Computed values

* (021)-oriented orthorhombic O4 Sn1 V1 surface in Cmmm: r2SCAN work function φ 4.8 eV
* (31-1)-oriented monoclinic C3 Ta2 V2 surface in C2/m: r2SCAN work function φ 3.9 eV
* (10-13)-oriented trigonal Tc2 Zn1 Zr3 surface in P-3m1: r2SCAN work function φ 4.0 eV
* (310)-oriented CsCl-type TiBe surface: PBEsol work function φ 4.0 eV
* (130)-oriented monoclinic B1 Ge1 Ni4 surface in C2/c, spin-unpolarized: r2SCAN work function φ 4.7 eV
* (011)-oriented monoclinic B1 Fe1 Mn1 surface in C2/m: r2SCAN work function φ 4.8 eV
* (100)-oriented monoclinic Se6 Sn5 surface in C2/m: r2SCAN+rVV10 work function φ 5.0 eV
* Y12Co6Te in Im-3, (100) surface: r2SCAN work function φ 3.1 eV
* wurtzite HgSe in P63mc, (10-10) surface: PBEsol work function φ 5.2 eV
* (112)-oriented tetragonal ordered Mn3Ge0.5Si0.5 surface in P4/mmm: r2SCAN work function φ 4.5 eV
* (01-15)-oriented rhombohedral Co2 Fe2 Ge1 surface in R-3m: r2SCAN work function φ 4.7 eV
* Ga2Hf5N3 in R-3m, (01-12) surface: r2SCAN work function φ 3.4 eV
* Nb3Ge in P42/n, (110) surface: r2SCAN work function φ 3.7 eV
* (100)-oriented tetragonal Rh1 Sb2 Ti5 surface in I4/mcm: r2SCAN work function φ 4.2 eV
* (130)-oriented orthorhombic Au1 In5 Sr2 surface in Cmcm: r2SCAN work function φ 3.5 eV
* (116)-oriented tetragonal Pt7 Sc1 Si2 surface in I4/mmm: r2SCAN work function φ 5.2 eV
* Zr3Cr2Ga6 in Pmmn, (100) surface: PBEsol work function φ 4.3 eV
* (332)-oriented tetragonal Fe2B surface in I4/mcm: r2SCAN work function φ 4.6 eV [observed: Fe2B (I4/mcm): work function 3.3 eV]
* (001)-oriented monoclinic Cs2 Pd3 surface in C2/m: r2SCAN work function φ 1.8 eV
* omega-Zr in P6/mmm, (20-21) surface: r2SCAN work function φ 3.2 eV [observed: Zr (P63/mmc): work function 4.05 eV (thermionic)]
* (1-22)-oriented triclinic Ag5 Au2 Pd2 surface in P-1: r2SCAN work function φ 4.7 eV
* (100)-oriented cubic Cr1 Ge1 surface in P2_13: r2SCAN work function φ 4.3 eV
* RbNi2In9 in P6/mmm, (10-10) surface, no spin: r2SCAN work function φ 3.3 eV
* (20-21)-oriented C40 TaSi2 surface in P6_422: r2SCAN work function φ 4.4 eV [observed: TaSi2 (P6222): work function 4.71 eV (298 K)]